RPBE//r2SCAN+rVV10 run on clean NiAl (110) facet, reaction HfCp(NMe2)3 → C11H22HfN3* + H* (by C-H scission; HfCp(NMe2)3 = (cyclopentadienyl)tris(dimethylamido)hafnium), cell footprint 0.92 nm² (remark: not checked against measurements) finished: ΔE, separated reactants → adsorbed products, annealed surface = 1.49 eV
rev-vdW-DF2//r2SCAN+rVV10 run on bare Ta(110) slab, reaction SiMe3(NMe2) → C5H14NSi* + H* (by C-H scission; SiMe3(NMe2) = (dimethylamino)trimethylsilane), cell footprint 1.23 nm² (remark: not checked against measurements) finished: ΔE, separated reactants → adsorbed products, annealed surface = -2.35 eV
rev-vdW-DF2//r2SCAN+rVV10 run on bare TiN(100), reaction RuCpEt(CO)2 → Ru(C5H5)(CO)2* + Et* (RuCpEt(CO)2 = dicarbonyl(cyclopentadienyl)(ethyl)ruthenium) at a full inhibitor layer of acetylacetone (enol) (bound by Hacac → C5H7O2* + ½ H2; 3.4 per nm²), less one molecule per cell,, 1.78 nm² cell (remark: not checked against measurements) finished: final-state energy with products adsorbed, relative to reactants at infinite separation = -0.47 eV
optB88-vdW//r2SCAN+rVV10 run on Mo(110), with half a layer of O in threefold hollows (2×1), reaction [C4H9S]* + MoCl5 → Cl* + [C4H9S]MoCl4 at a full inhibitor layer of butanethiol (bound by BuSH → C4H9S* + ½ H2; 5.0 per nm²), 1.82 nm² cell (remark: not checked against measurements) finished: final-state energy with products adsorbed, relative to reactants at infinite separation = -1.61 eV
optB88-vdW//r2SCAN+rVV10 run on w-CoO(0001) with a bridging OH density of 5.7 × 10¹⁴ cm⁻² (Co native oxide model), reaction O-H* + HfCp(NMe2)3 → O-Hf(C5H5)(NMe2)2* + HNMe2 (HfCp(NMe2)3 = (cyclopentadienyl)tris(dimethylamido)hafnium), cell footprint 1.40 nm² (remark: not checked against measurements; this method nearly closes the oxide's gap) finished: final-state energy with products adsorbed, relative to reactants at infinite separation = -3.03 eV, reaction energy including product desorption, relative to the separated reactants = -2.42 eV, desorption energy of the gaseous by-product = 0.61 eV
rev-vdW-DF2//r2SCAN+rVV10 run on Si(100)(2×1) saturated with one NH2/H pair per dimer (all NH2 on one side of the row), reaction Ru(tmm)(CO)3 → Ru(tmm)(CO)2* + CO (Ru(tmm)(CO)3 = tricarbonyl(trimethylenemethane)ruthenium) at a full inhibitor layer of butanethiol (bound by BuSH + NH2* → C4H9S* + NH3; 3.4 per nm²), cell footprint 1.18 nm² (remark: not checked against measurements) finished: final-state energy with products adsorbed, relative to reactants at infinite separation = 1.78 eV, reaction energy including product desorption, relative to the separated reactants = 1.23 eV
HSE06-D3(BJ)//r2SCAN+rVV10 run on ZnO(0001) (wurtzite, hydroxylated, bridging OH 5.6/nm²), reaction [C6H6N]* + MoO2Cl2 → Cl* + [C6H6N]MoO2Cl at a full inhibitor layer of aniline (bound by aniline + OH* → C6H6N* + H2O; 4.9 per nm²), less one molecule per cell,, cell footprint 1.44 nm² (remark: not checked against measurements; the polar slab has an unscreened field) finished: final-state energy with products adsorbed, relative to reactants at infinite separation = -0.80 eV, reaction energy including product desorption, relative to the separated reactants = 0.05 eV
HSE06-D3(BJ)//r2SCAN+rVV10 run on fluorine-functionalized amorphous SiO2 at a coverage of 4.1 F/nm², reaction F* + MoOCl4 → MoOFCl4* (bound by one of its O in the place of that F), cell footprint 1.45 nm² (remark: not checked against measurements; one patch of a glass that a learned potential made; the slab has a lower form) finished: final-state energy with products adsorbed, relative to reactants at infinite separation = 0.18 eV
ωB97M-V//r2SCAN+rVV10 run on hydroxylated m-HfO2(-111) (2.3 terminal OH/nm², 2.3 bridging OH/nm²), reaction Ru(tmm)(CO)3 → RuC7H6O3* (in which the surface's O-H bond parts; Ru(tmm)(CO)3 = tricarbonyl(trimethylenemethane)ruthenium) at a full inhibitor layer of (dimethylamino)trimethylsilane (bound by SiMe3(NMe2) + H* → SiC3H9* + C2H7N; 3.1 per nm²), cell footprint 1.31 nm² (remark: not checked against measurements; other bonds change too) finished: final-state energy with products adsorbed, relative to reactants at infinite separation = 2.59 eV
rev-vdW-DF2//r2SCAN+rVV10 run on amorphous Ta2O5 with 4.7 OH per nm², carrying the product of O-H* + Ru(dmpd)2 → O-Ru(dmpd)* + Hdmpd, reaction Ru(dmpd)* + H2 → RuH(dmpd)* + H* (with that H on an atom that held the fragment), 1.27 nm² cell (remark: not checked against measurements; one patch of a glass that a learned potential made; the precursor's own reaction is doubtful; the slab has a lower form) finished: final-state energy with products adsorbed, relative to reactants at infinite separation = 0.70 eV
rev-vdW-DF2//r2SCAN+rVV10 run on amorphous Al2O3 surface with an OH density of 7.2 nm⁻², reaction O-H* + RuO4 → O-RuO3(OH)*, cell footprint 1.11 nm² (remark: not checked against measurements; one patch of a glass that a learned potential made; the slab has a lower form) finished: final-state energy with products adsorbed, relative to reactants at infinite separation = -0.16 eV
optB88-vdW//r2SCAN+rVV10 run on bare W(110) slab, reaction ZrCp(NMe2)3 → C11H22N3Zr* + H* (by C-H scission; ZrCp(NMe2)3 = (cyclopentadienyl)tris(dimethylamido)zirconium) at a full inhibitor layer of (dimethylamino)trimethylsilane (bound by SiMe3(NMe2) → SiC5H14N* + ½ H2; 2.0 per nm²), less one molecule per cell,, cell footprint 1.48 nm² (remark: not checked against measurements) finished: final-state energy with products adsorbed, relative to reactants at infinite separation = -2.04 eV